First-principles data

Crystal, Space group, Theory, Result
CdMnTe2, Pmc21, r²SCAN+rVV10, maximum local magnetic moment 4.34 μ_B; volume magnetization μ0M 0.00 T; ferromagnetic stabilization energy relative to the lowest competing magnetic order -63 meV per magnetic atom
Co5Pt11Sn2, Cmmm, DFT-PBE, maximum local magnetic moment 2.23 μ_B; volume magnetization μ0M 0.20 T; absolute spin polarisation at the Fermi level 28 %; ferromagnetic stabilization energy relative to the lowest competing magnetic order -3 meV per magnetic atom
UTaCN, Pnma, DFT-r2SCAN, maximum local magnetic moment 1.27 μ_B; volume magnetization μ0M 0.00 T; absolute spin polarisation at the Fermi level 0.0 %; ferromagnetic stabilization energy relative to the lowest competing magnetic order -6 meV per magnetic atom
NiTaO4, P2/c, r²SCAN+U, maximum local magnetic moment 1.07 μ_B; volume magnetization μ0M 0.19 T; ferromagnetic stabilization energy relative to the lowest competing magnetic order 2 meV per magnetic atom
Cs4Fe2O5, C2, r²SCAN+rVV10, maximum local magnetic moment 3.48 μ_B; volume magnetization μ0M 0.00 T; ferromagnetic stabilization energy relative to the lowest competing magnetic order -314 meV per magnetic atom
MnFeO4, Cmmm, r²SCAN+U, maximum local magnetic moment 3.56 μ_B; volume magnetization μ0M 0.00 T; absolute spin polarisation at the Fermi level 0.0 %; ferromagnetic stabilization energy relative to the lowest competing magnetic order -13.4 meV per magnetic atom
CoFe2GeO6, R3, r²SCAN+U, maximum local magnetic moment 3.94 μ_B; volume magnetization μ0M 0.35 T; ferromagnetic stabilization energy relative to the lowest competing magnetic order -115 meV per magnetic atom
PtAs2O6, P-31m, DFT-r2SCAN, maximum local magnetic moment 1.26 μ_B; volume magnetization μ0M 0.00 T; ferromagnetic stabilization energy relative to the lowest competing magnetic order -62 meV per magnetic atom